{"formula": "ordered Hf₀.₅Ti₀.₅Se₂", "sg": "Pc", "xc": "SevenNet-l3i5+D3(BJ) (machine-learned potential)", "polycrystalline shear modulus in the Voigt-Reuss-Hill approximation [GPa]": 28.39, "Young's modulus E in the Hill approximation [GPa]": 75.40, "ω_max(Γ) of the simulation cell [cm^-1]": 263.5, "ΔE_mix vs. Pca21 HfSe₂ and Pca21 TiSe₂ [meV atom⁻¹]": 9.864, "ν (Hill average)": 0.328, "polycrystalline longitudinal elastic wave velocity v_l [km s⁻¹]": 3.940}